[OFR2] TiTa2 (space group I4/mmm), Sn substituting for Ta, 1 in 18: DOS near EF (about ±0.4 eV) = 1.437 states/eV per atom
[LDA] Ag5Cu3 (space group Pmm2): DOS near EF (about ±0.4 eV) = 0.275 states/eV per atom
[PBEsol+DMFT] AlCu2FeO4 (space group P-3m1), (10-10)-oriented surface, 7.3 Å film: computed bandgap energy = 2.21 eV
[PBEsol+SOC] NpOs2Si2 (space group I4/mmm), (1 0 0)-oriented surface, 6.2 Å film: DOS near EF (about ±0.2 eV) = 1.769 states/eV per atom, largest local spin magnetic moment μ_spin = 3.302 Bohr magnetons, maximum absolute site-resolved orbital moment m_orb = 3.308 Bohr magnetons